{"compound": "SiGa", "space_group": "P6_3/mmc, No. 194", "method": "PET-OMAD-S (machine-learned potential)", "E_f [eV per atom]": 0.28}
{"compound": "tantalum niobium nitride (TaNbN2)", "space_group": "P-3m1, No. 164", "method": "DFT-PBEsol", "E_f [eV per atom]": -1.14}
{"compound": "alpha-NiS", "space_group": "P63/mmc", "system": "started as P63mc", "method": "DFT-r2SCAN", "E_f [eV per atom]": -0.37, "experiment": "formation enthalpy -92.8 kJ/mol (NiAs type, 298 K)"}
{"compound": "SrCaCd4Bi4", "space_group": "P2/m", "method": "DFT-PBE", "remark": "doubtful: it includes the strain energy of another functional's geometry", "E_f [eV per atom]": -0.35}